DFT results

compound, space group, theory, average volume per atom [Å3/atom]
molybdenum sulfide selenide (MoSeS), #160, r2SCAN+D4, 19.6